DFT results

Task: estimate the r2SCAN result for the Σ13 (431)/[1̄11] symmetric tilt boundary in a bcc iron bicrystal (remark: r2SCAN probably overstates its magnetism).
Answer: nearest-neighbor Fe-Fe distance 2.35 Å